First-principles data

Crystal	Functional	Result
GaAs, doped with 10^19 cm⁻³ Zn, grown at 900 °C with anion share 0.66	our DFT code (r²SCAN)	log10 of the p-type carrier density in 1/cm³ 19.00; supersaturation expressed as a chemical potential difference -0.935 eV
SiGe:B (5% Ge, N_B = 10^20.7 cm⁻³, T_growth = 900 °C)	VASP (PBEsol with hybrid band edges)	log10 of the p-type carrier density in 1/cm³ 20.68; log₁₀ solid solubility (cm⁻³) 19.35; supersaturation expressed as a chemical potential difference 0.682 eV
SnS (dopant: Na, doping density: 10^16/cm³, growth: 320 °C at anion share 1)	our DFT code (r²SCAN)	log10 of the p-type carrier density in 1/cm³ 19.52; log₁₀ solid solubility (cm⁻³) 20.14; supersaturation expressed as a chemical potential difference -0.603 eV
Si, doped with 10^19 cm⁻³ Ga, grown at 700 °C	our DFT code (r²SCAN)	log10 of the p-type carrier density in 1/cm³ 19.00; acceptor ionisation energy 0.0398 eV; log₁₀ solid solubility (cm⁻³) 19.67; supersaturation expressed as a chemical potential difference -0.229 eV